Within DFT (PBEsol), Pb3K (space group R-3m) is found to have an average volume per atom of 31.8 A^3/atom. Within PET-OMat-S (machine-learned potential), MnCa2O3 (space group Immm) (uniaxial strain ∥ [010]: +3.6%) is found to have an average volume per atom of 13.4 A^3/atom. Within r2SCAN meta-GGA, Ga4Pd3Pt (space group R3) is found to have a computed bandgap of 0.00 eV. Hf2Ti2Mn3Ir (space group Pmmm) was studied in PBEsol+DMFT, where its largest screened d-shell local moment in the paramagnetic phase equals 0.478 Bohr magnetons, its max. d-shell μ_inst equals 1.942 Bohr magnetons and its ratio of the quasiparticle effective mass to the band mass equals 1.420. LiLa2FeO6 (space group R-3) was studied in HSE06 hybrid DFT (remark: not the ground state), where its lattice parameter a equals 5.448 Å, its c-axis length equals 13.05 Å, its mass per unit volume equals 6.483 g/cm^3, its average nearest-neighbor distance ⟨dNN⟩ equals 1.974 Å, its minimum first-shell distance around Li equals 2.035 Å and its maximum distance from Li to its first-shell neighbors equals 2.035 Å. Within HSE06+D3(BJ), YOI (space group R-3m) (ε_biax = -1.2% in the (0001) plane) is found to have a computed minimum direct band gap of 3.276 eV. Within DFT (PBEsol), Ga2NiZr6 (space group P-62m) is found to have an average volume per atom of 19.3 A^3/atom. PbMn4Sc4Si3 (space group I4mm) (magnetic moments reversed on every other (110) plane) was studied in rMS-RPBEl, where its DOS near EF (about ±0.4 eV) equals 0.828 states/eV per atom and its maximum spin magnetic moment on a single atom equals 1.683 Bohr magnetons. SnCa6Sr6Si5 (space group P-6) ((0001) in-plane biaxial strain of +1.5%, no out-of-plane cell relaxation) was studied in PBE0, where its computed minimum direct band gap equals 1.017 eV. Cu2SiTe3 (space group Imm2) (under an applied pressure of 2 GPa) was studied in DFT (PBEsol), where its average volume per atom equals 24.6 A^3/atom. Within HSE06 hybrid DFT, CdMgS2 (space group P-3m1) is found to have a computed minimum direct band gap of 2.501 eV. In experiments on unstrained GaP (cubic, F-43m), the hole mass is 0.6 m_e. hexagonal GaP (sheared by +4.5% between the [1-100] and [0001] axes) was studied in DFT (PBEsol), where its hole conductivity effective mass (directional harmonic mean) equals 0.259 m_e, its E_strained − E_unstrained equals 5.401 meV per atom and its shear stress τ equals 1.916 GPa. Within r2SCAN meta-GGA, CBr4 (space group I-42m) is found to have a conduction-band effective mass of 1.57 m_e. KNi2S2 (space group I4/mmm) was studied in r2SCAN meta-GGA, where its heat of formation equals -0.72 eV/atom. AlYO2S (space group P4mm) was studied in TASK (remark: doubtful), where its hole conductivity effective mass (directional harmonic mean) equals 0.892 m_e. HfZr2GeS8 (space group C222) was studied in WC, where its average volume per atom equals 23.4 A^3/atom.